First-principles data

## BeCo2Si (P4/mmm)
r2SCAN meta-GGA results
remark: without LO-TO splitting
top zone-centre optical mode: 526 cm^-1

## Cu2HgSiSTe3 (Cm)
DFT (PBEsol) results
remark: without LO-TO splitting
top zone-centre optical mode: 439 cm^-1

## Co3Ni3Cu (Cm)
EAM (force field) results
remark: without LO-TO splitting
top zone-centre optical mode: 307 cm^-1

## Pt4Cu3Sn (I4/mmm)
MACE-MPA-0 (machine-learned potential) results
remark: without LO-TO splitting
top zone-centre optical mode: 205 cm^-1

## Ta4VCo5 (P4/mmm)
MACE-MPA-0 (machine-learned potential) results
remark: without LO-TO splitting
top zone-centre optical mode: 200 cm^-1

## Cd5Cu3 (I4mm)
PET-MAD-S 1.6 (machine-learned potential) results
remark: without LO-TO splitting
top zone-centre optical mode: 185 cm^-1

## CdGeN2 (R-3m)
DFT (PBEsol) results
remark: without LO-TO splitting
top zone-centre optical mode: 896 cm^-1

## Na4LiI5 (R-3m)
SevenNet-0 (machine-learned potential) results
remark: without LO-TO splitting
top zone-centre optical mode: 199 cm^-1